[GGA-PBEsol] Sc2Ti2O7 (space group C2/m, monoclinic) (remark: doubtful): electron effective mass m* = 2.81 m0
[r²SCAN] Ca3Ga (space group Fm-3m, cubic): DOS near EF (about ±0.2 eV) = 0.678 states/eV per atom, mean magnitude of the group velocity on the Fermi surface = 3.933 10⁵ m/s